First-principles data

formula, symmetry, functional, mean Bader charge (Tl) [e], mean Bader charge (Bi) [e], mean Bader charge (Sn) [e], mean Bader charge (Cl) [e]
thallium bismuth tin chloride (TlBiSnCl6), "P42nm, no. 102", r2SCAN+rVV10, 0.77, 1.76, 1.39, -0.65